free-standing ZrO$_{2}$ slab (parent phase: polar orthorhombic Pca21, orientation: (100), cation layers: 8), polar axis c, in-plane lattice relaxed, with areas as cut, bare by r²SCAN on r²SCAN+rVV10 geometries (remark: not checked against measurements) => energy of the crystal that it was cut from relative to the bulk monoclinic (P21/c) phase 50.0 meV per cation
a free-standing (001) film of 2 cation layers cut from tetragonal (P42/nmc) Hf0.5Zr0.5O2, indexed on a 3.6 × 3.6 × 5.2 Å cell, Hf and Zr in alternate planes, bare, held to its symmetry by LDA on r²SCAN+rVV10 geometries (remark: not checked against measurements) => energy of the crystal that it was cut from relative to the bulk monoclinic (P21/c) phase 84.5 meV per cation
free-standing HfO$_{2}$ slab (parent phase: polar orthorhombic Pca21, orientation: (011), cation layers: 8), polar axis c, 1×2 cell, with 3 × (F⁻ added on the positive face and O replaced by F on the negative face) per 74 Å² cell by LDA on r²SCAN+rVV10 geometries (remark: not checked against measurements) => energy of the crystal that it was cut from relative to the bulk monoclinic (P21/c) phase 48.6 meV per cation